## orthorhombic tantalum niobium oxide (TaNbO5) (Pmn21)
r²SCAN results
remark: doubtful: it includes the strain energy of another functional's geometry
E_form: -2.92 eV per atom

## monoclinic TiSnS2Se2 (Pm)
PET-OMAD-S (machine-learned potential) results
remark: doubtful: it includes the strain energy of another functional's geometry
E_form: -0.76 eV per atom

## rhombohedral NiAl (nickel monoaluminide) (R-3m)
GGA-PBE results
E_form: -0.42 eV per atom
expt.: NiAl (Pm-3m): formation enthalpy = -121 kJ/mol

## orthorhombic yttrium iron cobalt boride (Y2FeCo3B4) (C222)
MACE-MPA-0 (machine-learned potential) results
E_form: -0.54 eV per atom

## CsCl-type VMn
MACE-MPA-0 (machine-learned potential) results
E_form: -0.32 eV per atom

## monoclinic intermetallic PdAuSn6Bi2 (P2)
GGA-PBEsol results
E_form: -0.17 eV per atom

## tetragonal niobium molybdenum vanadium silicide (NbMoV8Si6) (I-42m)
vdW-DF2 results
E_form: -0.28 eV per atom

## orthorhombic manganese iron germanide (Mn2FeGe) (Ama2)
PET-OMat-S (machine-learned potential) results
E_form: -0.10 eV per atom

## tetragonal potassium platinum hydride (K2PtH4) (I4/mmm)
PET-OMat-S (machine-learned potential) results
E_form: -0.43 eV per atom

## rhombohedral In5P4As (R3m)
r²SCAN results
E_form: -0.38 eV per atom

## hexagonal zirconium titanium nitride (ZrTiN2) (P-6m2)
SevenNet-0 (machine-learned potential) results
E_form: -1.64 eV per atom

## Li2TaNbO6 (C2)
GGA-PBE results
E_form: -2.59 eV per atom